Computed values

PBEsol+SOC run on AuCuRuV [Pmmm] finished: near-Fermi-level density of states (DOS, window half-width ≈ 0.2 eV) = 0.652 states/eV per atom, largest local spin magnetic moment μ_spin = 1.043 Bohr magnetons, maximum absolute site-resolved orbital moment m_orb = 0.014 Bohr magnetons
GGA-PBEsol run on Mg3BN3 [P4/mmm], uniaxially strained by +2% along [001], zero transverse strain finished: energy relative to the unstrained structure = 3.138 meV per atom, applied uniaxial stress (σ > 0 for tension) = 5.073 GPa
HSE06+D3 run on TeSe2 [C2] finished: average volume per atom = 30.4 Å³/atom
GGA-PBEsol run on ScLaO3 [P21/m] finished: ΔE_f = -3.56 eV/atom